Calculated properties

silver in platinum at 500 K by DFT (r2SCAN) → segregation energy at the most favorable site -0.356 eV, solute misfit volume 1.237 Å3
bismuth in platinum at 600 K by DFT (r2SCAN) → segregation energy at the most favorable site -1.266 eV, solute misfit volume 8.517 Å3
arsenic in platinum at 700 K by DFT (r2SCAN) → segregation energy at the most favorable site -1.461 eV, solute misfit volume 1.205 Å3
lanthanum in platinum at 900 K by DFT (r2SCAN) → segregation energy at the most favorable site -2.951 eV, solute misfit volume 13.431 Å3